| formula | symmetry | functional | atomic volume [Å³/atom] |
|---|---|---|---|
| ordered Ta0.5Nb0.5W0.5Mo0.5 | Imm2 | r2SCAN | 17 |
| CoAl | P2_13 | PET-OMat-S (machine-learned potential) | 12 |